Simulation summary

beta-Ga2O3 (space group C2/m), Fe on Ga's site, octahedral Ga site, charge +1, 2 unpaired electrons, no free-carrier scattering, 1e20 defects/cm³ by PBEsol (partly with r2SCAN force constants) + T-matrix and Boltzmann transport (remark: the same calculation in r2SCAN missed its lab check on dopants that give free carriers; the defect's scattering is probably a little low; leaves out scattering by the defect's spin or reorientation; the change in the bonds probably reaches beyond the atoms calculated; the longest shear waves are probably too slow; sensitive to a small gap between the defect's levels) => mean phonon-defect scattering rate (1 THz) 0.10 ns⁻¹